Simulation summary

Crystal & Case & Functional & Remark & Result \\
\hline
OH-terminated SiO$_2$(101) (α-cristobalite, single silanols, 4.9 OH nm⁻²) & etch step (*O)3GeF + H2O(g) → (*O)2GeF(OH) + *OH (H2O breaking the Ge-O back bond; Ge in place of the reacting Si atom), cell area 1.63 nm² & r2SCAN+rVV10 & - & calculated gap of the thin slab with its surface states (before the step) 6.29 eV; calculated gap of the thin slab with its surface states (at the transition state) 6.06 eV; calculated gap of the thin slab with its surface states (with the products adsorbed) 6.12 eV \\
dimerized silicon (100)-(2×1) with one Si–H bond per dimer atom & reaction Si-H* + SiH4 → Si-SiH3* + H2 (ligand exchange on a hydrogen-ended surface), cell area 1.18 nm² & HSE06-D3(BJ)//r2SCAN+rVV10 & its k-points omit Γ, so the gap may be too wide & calculated gap of the thin slab with its surface states (before the step) 2.12 eV; highest occupied level of the slab (before the step, relative to vacuum) -5.50 eV; lowest unoccupied level of the slab (before the step, relative to vacuum) -3.38 eV; calculated gap of the thin slab with its surface states (at the transition state) 2.13 eV; calculated gap of the thin slab with its surface states (after the step, with any gaseous product gone) 2.13 eV; highest occupied level of the slab (after the step, with any gaseous product gone, relative to vacuum) -5.52 eV \\
β-Si$_3$N$_4$(0001) surface with 6.0 NH$_2$ groups and 6.0 NH groups per nm² & etch step (*N)2HfF2 + H2O(g) → (*N)HfF2(OH) + *NH (H2O breaking the Hf-N back bond; once the site has reacted with 1 HF; Hf in place of the reacting Si atom; the site also has a dative bond to *NH; the site also has a dative bond to *NH2), cell area 1.50 nm² & r2SCAN+rVV10 & - & calculated gap of the thin slab with its surface states (before the step) 3.98 eV; calculated gap of the thin slab with its surface states (with the products adsorbed) 4.21 eV \\
dimerized Ge(100)-(2×1) with one terminal Ge-H bond per dimer atom & etch step (*Ge)2(*GeH)GeH + HF(g) + H2O(g) → (*Ge)2GeHF + *GeH2 + H2O(g) (HF breaking the Ge-Ge dimer bond, with H2O as the proton's relay), cell area 1.28 nm² & HSE06-D3(BJ)//r2SCAN+rVV10 & its k-points omit Γ, so the gap may be too wide & calculated gap of the thin slab with its surface states (before the step) 1.74 eV; highest occupied level of the slab (before the step, relative to vacuum) -5.11 eV; lowest unoccupied level of the slab (before the step, relative to vacuum) -3.37 eV; calculated gap of the thin slab with its surface states (at the transition state) 1.77 eV; calculated gap of the thin slab with its surface states (after the step, with any gaseous product gone) 1.85 eV; highest occupied level of the slab (after the step, with any gaseous product gone, relative to vacuum) -5.35 eV \\